According to PBEsol, a (101̄0) slab of NiAs-type CuSn (3.6 Å thick) has a mean NN distance of 2.534 Å, a distance between the top and bottom atomic planes of the slab of 1.814 Å and a smallest interatomic separation of 2.496 Å.